Y4Ag3Hg in P4/mmm by r2SCAN meta-GGA -> calculated band gap 0.0 eV
NbW3S4Se4 in Imm2 by vdW-DF-C09 -> density of states within about 0.4 eV of the Fermi level 0.306 states/eV per atom
Yb3PbC in Pm-3m by r²SCAN+rVV10 -> volume 24 Å³ per atom
InSH in Pm, uniaxial strain ε = -2% along [001] by rev-vdW-DF2 -> volume 23 Å³ per atom